First-principles data

Compound; System; Theory; Remark; Energy of the segregated solute minus that of the solute on a substitutional site in bulk Ru [eV]
sulfur at the coincidence-lattice interface between Ru(0001) and the O-terminated (0001) face of α-quartz SiO2; substituting for Ru 0.7 Å from the interface plane, one solute atom per 0.82 nm², matched at 13:4 surface cells, rotated by 13.9°, SiO2 strained by -0.9% and -0.9%; r²SCAN; "not checked against measurements; an idealized interface, with no sites tried inside the SiO2"; -2.24
Cr impurity at the (21-31) twin boundary of hcp Ru; solute swapped for a Ru atom 1.7 Å from the plane of the boundary, one per 0.93 nm² of boundary area; r²SCAN; this method missed its lab check; -0.22